According to r2SCAN, a (0 0 1)-oriented surface of tetragonal CoF4Rb2 in No. 139 (20.5 Å film) has a surface energy of 0.2 J m⁻². At the PBEsol level, tetragonal AgCa2Ga3Ge4 in No. 115 shows a heat of formation of -0.3 eV/atom. According to TASK, hexagonal BiCa3Na3Sb2 in No. 189 has a computed band gap of 1.8 eV. At the PBEsol level, a neutral Ga-site vacancy (V_{Ga}) (5-fold site) in tetragonal Ga2IrLaPd in No. 129 (30-atom cell, from the pure elements) shows a formation enthalpy of 2.2 eV.